Simulation summary

Task: estimate the RPBE//r2SCAN+rVV10 result for the reaction SiHCl3(g) → SiCl3* + H* (dissociative adsorption) at the two atoms of one dimer (bare Ge and bare Ge) on otherwise Cl-saturated Ge(001)(2×1) (in-plane supercell area 2.56 nm²) (remark: not checked against measurements).
Answer: adsorption energy prior to reaction, negative for binding 0.12 eV and overall reaction energy, from the separated reactants to the product -0.20 eV

Task: estimate the HSE06-D3(BJ)//r2SCAN+rVV10 with a ωB97M-V cluster correction result for the etch step (*CH2)2(*O)SiF + H2O(g) → (*CH2)2SiF(OH) + *OH (H2O breaking the Si-O back bond; CH2 in place of two of the site's O neighbours) on α-cristobalite SiO2(101) with 4.9 single silanols per nm² (1.63 nm² cell) (remark: not checked against measurements).
Answer: pre-reaction adsorption energy (negative = favorable) -0.65 eV and energy of the product state with respect to the non-interacting reactants 0.36 eV

Task: estimate the rev-vdW-DF2//r2SCAN+rVV10 result for the etch step I2(g) → I (on the site's neighbour I) + I (on the site's neighbour Si), with the surface's Si-Si (the named bond) parted (the first reaction of I2 near the Si-Si chain bond of (*Si)(*SiH)SiI2; once the site has reacted with 1 HI) on Si(110), with one H on each top Si atom (1.25 nm² cell) (remark: not checked against measurements).
Answer: pre-reaction adsorption energy (negative = favorable) -0.69 eV and energy of the product state with respect to the non-interacting reactants -0.12 eV